Calculated properties

* CsTbS$_{2}$ (11-20) in R-3m, film 4.1 angstroms in thickness: DFT (PBEsol) net magnetic moment 1.50 μB/atom
* OsAl, slab cut parallel to the (110) plane, thickness ≈ 11 Å, Fe substituted for the outermost Os: PBEsol+SOC net magnetic moment 0.46 μB/atom
* CoPd$_{2}$ (001) in C2/m, film 11.9 angstroms in thickness: hybrid DFT (HSE06) (remark: doubtful: the cells may be in different spin or electronic states, so their differences needn't come from the stated change) net magnetic moment 0.95 μB/atom
* CoCu$_{2}$Al$_{2}$ (110) in I4mm, film 6.3 angstroms in thickness: r2SCAN+rVV10 net magnetic moment 0.26 μB/atom
* Zr$_{2}$VTe$_{4}$ in C2/m: hybrid DFT (HSE06) net magnetic moment 0.27 μB/atom
* Co2Cu5 in C2/m, (100) surface, 4.1 Å film: hybrid DFT (HSE06) (remark: doubtful: the cells may be in different spin or electronic states, so their differences needn't come from the stated change) net magnetic moment 0.55 μB/atom
* V$_{2}$Pd$_{5}$ (001) in C2/c, film 10.4 angstroms in thickness: hybrid DFT (HSE06) net magnetic moment 0.65 μB/atom
* KEuPdO$_{3}$ in C2/m: PBEsol+SOC net magnetic moment 0.99 μB/atom
* CrCuMn$_{2}$O$_{4}$F$_{4}$ in Immm: DFT (r2SCAN) net magnetic moment 0.92 μB/atom
* Ca3Co4Ga2 in C2/m, (010) surface, 6.1 Å film: DFT (PBEsol) net magnetic moment 0.41 μB/atom
* LiFeSi$_{2}$O$_{6}$ pyroxene in C2/c: DFT (r2SCAN) (remark: not the ground state) net magnetic moment 0.50 μB/atom
* YFeF$_{6}$ in C2/m, two-dimensional structure, layer count 2: hybrid DFT (HSE06) net magnetic moment 0.62 μB/atom
* MnPbTeO$_{6}$ in P312: hybrid DFT (HSE06) (remark: not the ground state) net magnetic moment 0.33 μB/atom
* Rb$_{2}$RuI$_{6}$ (111) in Fm-3m, film 19.1 angstroms in thickness: hybrid DFT (HSE06) net magnetic moment 0.22 μB/atom
* CoNi2 in C2/c: DFT (r2SCAN) net magnetic moment 1.10 μB/atom
* YScMn2CSi2 in Cm, (010) surface, 9.2 Å film: DFT (PBEsol) net magnetic moment 0.34 μB/atom
* ZrCoGe (001) in P4/nmm, film 6.4 angstroms in thickness: DFT (PBEsol) net magnetic moment 0.29 μB/atom
* BaY2Ag3, (110) film, about 8 Å thick (on the ordered crystal's own axes), with Eu for the outermost Ba: hybrid DFT (HSE06) net magnetic moment 0.85 μB/atom
* PtNi$_{3}$ (10-10) in R-3m, film 6.8 angstroms in thickness: HISS net magnetic moment 0.80 μB/atom
* LuFe$_{4}$Ge$_{2}$ (100) in P4$_{2}$/mnm, film 3.5 angstroms in thickness: DFT (PBEsol) net magnetic moment 0.97 μB/atom
* Ti3Cu4Al2 in P-3m1, (11-20) surface, 8.5 Å film: DFT (r2SCAN) net magnetic moment 0.29 μB/atom
* NpFe2Ge2 in I4/mmm: TASK net magnetic moment 1.81 μB/atom
* Cs2NiCl5 in I4mm: DFT (r2SCAN) net magnetic moment 0.12 μB/atom
* CoAlGe (100) in P4/nmm, film 5.8 angstroms in thickness: DFT (PBEsol) net magnetic moment 0.08 μB/atom
* ZrCo$_{2}$Ni$_{4}$, slab cut parallel to the (101) plane, ≈11-Å-thick layer with the outermost Ni substituted by Au, indices in the ordered crystal's lattice basis: hybrid DFT (HSE06) net magnetic moment 0.67 μB/atom
* FeZn in P4/mmm: hybrid DFT (HSE06) net magnetic moment 1.39 μB/atom
* K2MnCl4Br2 in I4/mmm, (101) surface, 17.0 Å film: r2SCAN+rVV10 net magnetic moment 0.33 μB/atom
* V$_{3}$S$_{4}$ (trivanadium tetrasulfide) in C2/m, (110) slab, film 6.1 angstroms in thickness: DFT (r2SCAN) (remark: not the ground state; doubtful) net magnetic moment 0.29 μB/atom
* Sc$_{4}$FeZn$_{3}$ (110) in P4/mmm, film 6.8 angstroms in thickness: DFT (PBEsol) net magnetic moment 0.05 μB/atom
* BaMn2Ge2 in I4/mmm, (100) surface, 6.0 Å film: hybrid DFT (HSE06) net magnetic moment 1.25 μB/atom
* Mn3Ni in I4/mmm: OFR2 (remark: doubtful) net magnetic moment 0.49 μB/atom
* NbNi$_{8}$, slab cut parallel to the (100) plane, ~11 Å thick ({110} of the parent cubic lattice), outermost Ni replaced by Pd: HSEsol net magnetic moment 0.39 μB/atom